DFT results

Q: What does r²SCAN shifted to the HSE06 gap give for Eu₃MgTa₂O₉ (space group P3̄m1)?
A: The refractive index at 589 nm (across c) is 2.62 and the refractive index at 589 nm (along c) is 2.70.

Q: What does r²SCAN+rVV10 shifted to the HSE06 gap give for SrGe2As2 (space group P42mc)?
A: The refractive index at 589 nm (across c) is 4.90 and the refractive index at 589 nm (along c) is 4.14.